rhombohedral Cs<sub>3</sub>PS<sub>3</sub> (R3m, No. 160) by TPSS → computed energy band gap 2.72 eV
SiSSe (Cmmm), at 4 GPa by r2SCANh → computed energy band gap 2.64 eV